## TaSi2 in P6222, no. 180, nickel hopping between interstitial positions
r2SCAN results
local magnetic moment on Ni in the transition state: 0.0 Bohr magnetons
relaxation volume ΔV_rel at the transition state: 14.5 Å^3
minimum Ni-Si distance at the transition state: 2.05 Å
minimum Ni-Ta distance at the transition state: 2.49 Å

## Cu in Fm-3m, Ni-O pair (Ni on Cu's site and interstitial O), 108-site supercell, 4.03 Å apart, sharing 1 host neighbour, O beside 6 Cu
r2SCAN results
local magnetic moment on Ni: 0.00 Bohr magnetons
local magnetic moment on O: 0.00 Bohr magnetons

## Ti2N in P42/mnm, no. 136, nickel hopping between interstitial positions
r2SCAN results
local magnetic moment on Ni in the transition state: 0.0 Bohr magnetons
relaxation volume ΔV_rel at the transition state: 9.8 Å^3
minimum Ni-Ti distance at the transition state: 2.13 Å
minimum Ni-N distance at the transition state: 2.43 Å

## TiN in Fm-3m, Ni on Ti's site at the coherent twin boundary through the cations on (111)
r2SCAN results
magnetic moment of Ni at the site nearest the fault plane: 0.86 Bohr magnetons